diamond (carbon), Sn_C–Sn_C complex by HSE06 (remark: Sn_C–Sn_C(+1) may not be converged) -> total magnetic moment in charge state +1 1 μ_B
monoclinic ordered Hf0.5Zr0.5O2 (Pc, No. 7), Sr_Hf–Ta_Hf complex, chemically ordered alloy by HSE06 (remark: another spin is within 0.1 eV) -> total magnetic moment in charge state -3 0 μ_B